Computed values

Calculations on the exchange reaction SnCl4(g) + Si2H6(g) → SnHCl3(g) + SiH3SiH2Cl(g) with transition-state theory with Eckart tunneling on ωB97M-V//ωB97X-D3(BJ) (remark: not checked against measurements) yield a log10 of the high-pressure-limit rate constant (cm³ molecule⁻¹ s⁻¹) at 100 °C of -32.1, a log10 of the high-pressure-limit rate constant (cm³ molecule⁻¹ s⁻¹) at 200 °C of -28.2, a log10 of the high-pressure-limit rate constant (cm³ molecule⁻¹ s⁻¹) at 300 °C of -25.7 and a log10 of the high-pressure-limit rate constant (cm³ molecule⁻¹ s⁻¹) at 400 °C of -23.9.

With transition-state theory with Eckart tunneling on ωB97M-V//ωB97X-D3(BJ), we obtain for the gas-phase reaction C6H5NH2 + SiCl(OSiH3)3 → HCl + Si(OSiH3)3(NHC6H5) (second reactant: a molecular model of a chloride; surface modeled: silica) (remark: not checked against measurements) a log10 of the high-pressure-limit rate constant (cm³ molecule⁻¹ s⁻¹) at 100 °C of -23.6, a log10 of the high-pressure-limit rate constant (cm³ molecule⁻¹ s⁻¹) at 200 °C of -22.4, a log10 of the high-pressure-limit rate constant (cm³ molecule⁻¹ s⁻¹) at 300 °C of -21.5 and a log10 of the high-pressure-limit rate constant (cm³ molecule⁻¹ s⁻¹) at 400 °C of -20.9.

Calculations on TaCl5 + CH3CH(CH3)OH → Ta(CH3CH(CH3)O)Cl4 + HCl (protonolysis, gas phase) with transition-state theory with Eckart tunneling on PW6B95-D3(BJ)//ωB97X-D3(BJ) (remark: the same calculation in ωB97M-V missed its lab check on rates; overstated, as the saddle lies below the reactants) yield a log10 of the high-pressure-limit rate constant (cm³ molecule⁻¹ s⁻¹) at 100 °C of -13.6, a log10 of the high-pressure-limit rate constant (cm³ molecule⁻¹ s⁻¹) at 200 °C of -13.9, a log10 of the high-pressure-limit rate constant (cm³ molecule⁻¹ s⁻¹) at 300 °C of -14.1 and a log10 of the high-pressure-limit rate constant (cm³ molecule⁻¹ s⁻¹) at 400 °C of -14.2.

Calculations on the homogeneous gas-phase protolytic reaction between AlH(CH3)2 and HCl producing AlH(CH3)Cl and CH4 with transition-state theory with Eckart tunneling on ωB97M-V//ωB97X-D3(BJ) (remark: this method missed its lab check on rates) yield a log10 of the high-pressure-limit rate constant (cm³ molecule⁻¹ s⁻¹) at 100 °C of -13.5, a log10 of the high-pressure-limit rate constant (cm³ molecule⁻¹ s⁻¹) at 200 °C of -13.4, a log10 of the high-pressure-limit rate constant (cm³ molecule⁻¹ s⁻¹) at 300 °C of -13.3 and a log10 of the high-pressure-limit rate constant (cm³ molecule⁻¹ s⁻¹) at 400 °C of -13.1.

Calculations on the gas-phase reaction Hf(MeCp)2(CH3)2 + HOSiH2OSiH2OH → Hf(OSiH2OSiH2OH)(MeCp)(CH3)2 + MeCpH (path: direct proton transfer from the second OH; second reactant: a molecular model of a pair of neighbouring silanols; surface modeled: silica; MeCpH: 1-methylcyclopentadiene) with transition-state theory with Eckart tunneling on r²SCAN-D4//ωB97X-D3(BJ) (remark: not checked against measurements; part of the path wasn't followed, so the barrier may be higher) yield a log10 of the high-pressure-limit rate constant (cm³ molecule⁻¹ s⁻¹) at 100 °C of -25.8, a log10 of the high-pressure-limit rate constant (cm³ molecule⁻¹ s⁻¹) at 200 °C of -24.1, a log10 of the high-pressure-limit rate constant (cm³ molecule⁻¹ s⁻¹) at 300 °C of -22.9 and a log10 of the high-pressure-limit rate constant (cm³ molecule⁻¹ s⁻¹) at 400 °C of -22.1.

Calculations on the gas-phase reaction Ru(tmm)(CO)2 + Si(OOH)(OSiH3)3 → RuH(OOSi(OSiH3)3)(tmm)(CO)2 (second reactant: a molecular model of a hydroperoxide; surface modeled: silica; tmm: trimethylenemethane) with transition-state theory with Eckart tunneling on PBE0-D3(BJ)//ωB97X-D3(BJ) (remark: not checked against measurements; the pair has a much lower bound form, so the molecule may stay on the site instead) yield a log10 of the high-pressure-limit rate constant (cm³ molecule⁻¹ s⁻¹) at 100 °C of -23.8, a log10 of the high-pressure-limit rate constant (cm³ molecule⁻¹ s⁻¹) at 200 °C of -22.4, a log10 of the high-pressure-limit rate constant (cm³ molecule⁻¹ s⁻¹) at 300 °C of -21.5 and a log10 of the high-pressure-limit rate constant (cm³ molecule⁻¹ s⁻¹) at 400 °C of -20.8.

Calculations on the SiH2N(CH3)2 + H2O abstraction channel of the gas-phase SiH3N(CH3)2 + OH reaction with transition-state theory with Eckart tunneling on CCSD(T)//ωB97X-D3(BJ) (remark: this method's rates of abstraction were about tenfold off measurements; overstated, as the saddle lies below the reactants) yield a log10 of the high-pressure-limit rate constant (cm³ molecule⁻¹ s⁻¹) at 100 °C of -12.9, a log10 of the high-pressure-limit rate constant (cm³ molecule⁻¹ s⁻¹) at 200 °C of -12.8, a log10 of the high-pressure-limit rate constant (cm³ molecule⁻¹ s⁻¹) at 300 °C of -12.7 and a log10 of the high-pressure-limit rate constant (cm³ molecule⁻¹ s⁻¹) at 400 °C of -12.6.

Calculations on the gas-phase reaction CH3CH2SH + SiH(OSiH3)3 → H2 + Si(OSiH3)3(SCH2CH3) (second reactant: a molecular model of a hydride; surface modeled: silica) with transition-state theory with Eckart tunneling on ωB97M-V//ωB97X-D3(BJ) (remark: not checked against measurements) yield a log10 of the high-pressure-limit rate constant (cm³ molecule⁻¹ s⁻¹) at 100 °C of -42.5, a log10 of the high-pressure-limit rate constant (cm³ molecule⁻¹ s⁻¹) at 200 °C of -37.0, a log10 of the high-pressure-limit rate constant (cm³ molecule⁻¹ s⁻¹) at 300 °C of -33.4 and a log10 of the high-pressure-limit rate constant (cm³ molecule⁻¹ s⁻¹) at 400 °C of -30.7.